DFT results

Q: What does HSE06 give for the (101) surface plane of NaUO2(BO3) (Pbcm) (terminated by 2 O (out of NaO3), with O (out of OB), B (out of OB), NaO (out of NaO3) and U beneath, from the bulk band edges)?
A: The electron affinity is 4.10 eV.

Task: estimate the HSE06 result for the (010) surface of ZnTiN2 (Pna21) (ending in ZnTiN2 over ZnTiN2, pattern: 1 of 2 that end so, from the bulk band edges).
Answer: electron affinity 1.76 eV